DFT results

According to r²SCAN-L, VMoN2 (P312, no. 149) has a volume of 9 Å³/atom.
According to HSE06, Sc4P3S (Cmmm, no. 65) (remark: without LO-TO splitting) has a top optical phonon of 355 cm-1.
At the HSE06 level, MnAg2 (P4/nmm, no. 129) (remark: not the ground state; doubtful) shows a spin polarisation near the Fermi level of -24.01 %, a shear modulus (Hill average) of 24.60 GPa, a Young's modulus (Hill average) of 66.61 GPa, an elastic constant C11 of 124.1 GPa, an elastic constant C12 of 33.82 GPa and an elastic constant C13 of 70.21 GPa.
According to LDA, CuInAl3GaO8 (R3m, no. 160) (-1% biaxial strain in the (0001) plane) (remark: doubtful: the gap is so narrow that the bands may be crossed or inverted) has a calculated smallest direct gap of 0.046 eV.